Simulation summary

DFT (r2SCAN) run on cubic KNaCaSn [F-43m] finished: density-of-states mass of conduction electrons = 1.1 m₀, NC (300 K) = 3e+19 per cm³, ΔE to next CB = 0.09 eV, effective mass of holes = 1.4 m₀, m*_DOS,h = 2.5 m₀, effective density of states at the valence band edge at 300 K = 1e+20 per cm³
DFT (r2SCAN) run on tetragonal Zr2Ni2AlBi [I-42d] finished: density-of-states mass of conduction electrons = 1.1 m₀, NC (300 K) = 2.7e+19 per cm³, ΔE to next CB = 0.00 eV, effective mass of holes = 2.1 m₀, m*_DOS,h = 7.2 m₀, effective density of states at the valence band edge at 300 K = 4.8e+20 per cm³
r2SCAN+rVV10 run on tetragonal Cs2TeI2Br4 [I4/mmm] finished: density-of-states mass of conduction electrons = 0.94 m₀, NC (300 K) = 2.3e+19 per cm³, ΔE to next CB = 1.10 eV, effective mass of holes = 1.0 m₀, m*_DOS,h = 1.2 m₀, effective density of states at the valence band edge at 300 K = 3.2e+19 per cm³
r2SCAN+rVV10 run on monoclinic Cs2Pu2HfSe6 [C2/m] finished: density-of-states mass of conduction electrons = 6.5 m₀, NC (300 K) = 4.2e+20 per cm³, splitting between the lowest CB and the next like-spin CB = 0.01 eV, separation between the spin-up and spin-down conduction band minima = 0.60 eV, effective mass of holes = 0.68 m₀, m*_DOS,h = 0.89 m₀
DFT (r2SCAN) run on monoclinic MgMn2S4 [P2/m] finished: density-of-states mass of conduction electrons = 6.8 m₀, NC (300 K) = 4.4e+20 per cm³, splitting between the lowest CB and the next like-spin CB = 0.44 eV, effective mass of holes = 1.2 m₀, m*_DOS,h = 3.8 m₀, effective density of states at the valence band edge at 300 K = 1.9e+20 per cm³
r2SCAN+rVV10 run on orthorhombic C4H4CuN4O6 [Pmna] finished: density-of-states mass of conduction electrons = 22 m₀, NC (300 K) = 2.6e+21 per cm³, splitting between the lowest CB and the next like-spin CB = 0.00 eV, effective mass of holes = 28 m₀, m*_DOS,h = 8.9 m₀, effective density of states at the valence band edge at 300 K = 6.7e+20 per cm³
r2SCAN+U run on triclinic Li3V2O2(PO4)2 [P-1] finished: density-of-states mass of conduction electrons = 3.6 m₀, NC (300 K) = 1.7e+20 per cm³, splitting between the lowest CB and the next like-spin CB = 0.06 eV, separation between the spin-up and spin-down conduction band minima = 1.06 eV, effective mass of holes = 1.7 m₀, m*_DOS,h = 3.5 m₀
r2SCAN+U+rVV10 run on C4H14Br2N2NiO6 [P21/c] finished: density-of-states mass of conduction electrons = 15 m₀, NC (300 K) = 1.5e+21 per cm³, splitting between the lowest CB and the next like-spin CB = 0.00 eV, separation between the spin-up and spin-down conduction band minima = 0.35 eV, effective mass of holes = 6.2 m₀, in-plane hole mass = 4.2 m₀
r2SCAN+rVV10 run on monoclinic K3Tm2ScSe6 [C2/m] finished: density-of-states mass of conduction electrons = 1.6 m₀, NC (300 K) = 4.9e+19 per cm³, ΔE to next CB = 0.26 eV, effective mass of holes = 0.66 m₀, m*_DOS,h = 1.3 m₀, effective density of states at the valence band edge at 300 K = 3.7e+19 per cm³
DFT (r2SCAN) run on trigonal BaTaAsO6 [P312] finished: density-of-states mass of conduction electrons = 0.78 m₀, NC (300 K) = 1.7e+19 per cm³, ΔE to next CB = 2.29 eV, effective mass of holes = 2.2 m₀, m*_DOS,h = 2.0 m₀, effective density of states at the valence band edge at 300 K = 7.1e+19 per cm³
r2SCAN+rVV10 run on C5H6Cl2HgI2N2 [P-1] finished: density-of-states mass of conduction electrons = 2.9 m₀, NC (300 K) = 1.2e+20 per cm³, ΔE to next CB = 0.00 eV, effective mass of holes = 3.8 m₀, m*_DOS,h = 3.3 m₀, effective density of states at the valence band edge at 300 K = 1.5e+20 per cm³
r2SCAN+U run on orthorhombic Bi2Fe2Al2O9 [Pbam] finished: density-of-states mass of conduction electrons = 6.5 m₀, NC (300 K) = 4.1e+20 per cm³, splitting between the lowest CB and the next like-spin CB = 0.00 eV, effective mass of holes = 6.1 m₀, m*_DOS,h = 8.5 m₀, effective density of states at the valence band edge at 300 K = 6.2e+20 per cm³